DFT results

- gas-phase reaction Hf(CH3)2Cp2 → HfCp2 + C2H6: ωB97M-V//PBE0-D3(BJ) (remark: not checked against measurements; a ground state's spin is unsure) 298 K enthalpy of reaction 233.7 kJ mol⁻¹
- the gas-phase reaction Al(CH3)2Cp → Al(cyclo[CCHCHCHCH])(CH3) + CH4: CCSD(T)//PBE0-D3(BJ) (remark: not checked against measurements) 298 K enthalpy of reaction 200.3 kJ mol⁻¹
- gas-phase reaction Bi(NMe2)3 + NH3 → Bi(NH2)(NMe2)2 + HNMe2: CCSD(T)//PBE0-D3(BJ) (remark: not checked against measurements) molar enthalpy of reaction, Δ_rH_m, at 298 K 5.8 kJ mol⁻¹
- gas-phase reaction SiH₂Cl₂ + CH₃OH → SiHCl₂OCH₃ + H₂: PW6B95-D3(BJ)//ωB97X-D3(BJ) H(products) − H(reactants) at 298 K -108.2 kJ mol⁻¹
- gas-phase reaction Se(OtBu)2 → Se(OH)(OtBu) + Me2C=CH2: ωB97M(2)//PBE0-D3(BJ) (remark: not checked against measurements) molar enthalpy of reaction, Δ_rH_m, at 298 K 77.4 kJ mol⁻¹
- the gas-phase reaction CH3CH2SH + cyclo[OSiH2OSiH2OSiH2OSiH2] → CH3CH2SSiH2OSiH2OSiH2OSiH2OH, second reactant: a molecular model of a siloxane ring of four Si; surface modeled: silica: ωB97M-V//ωB97X-D3(BJ) (remark: not checked against measurements) H(products) − H(reactants) at 298 K 39.5 kJ mol⁻¹, reaction free energy ΔG at 100 °C and 1 bar 101.2 kJ mol⁻¹, reaction free energy ΔG at 200 °C and 1 bar 118.7 kJ mol⁻¹, reaction free energy ΔG at 300 °C and 1 bar 136.1 kJ mol⁻¹, reaction free energy ΔG at 400 °C and 1 bar 153.4 kJ mol⁻¹
- gas-phase reaction Hf(CH3O)(MeCp)2(CH3) → Hf(HCHO)(MeCp)2 + CH4: r2SCAN+rVV10//PBE0-D3(BJ) (remark: not checked against measurements) 298 K enthalpy of reaction 97.5 kJ mol⁻¹
- gas-phase reaction InH2(NEt2) → InH2(NHEt) + C2H4: ωB97M-V//PBE0-D3(BJ) (remark: not checked against measurements) molar enthalpy of reaction, Δ_rH_m, at 298 K 72.6 kJ mol⁻¹, ΔrG (298 K, 1 bar) 23 kJ mol⁻¹, ΔrG (500 K, 1 bar) -11 kJ mol⁻¹, ΔrG (700 K, 1 bar) -46 kJ mol⁻¹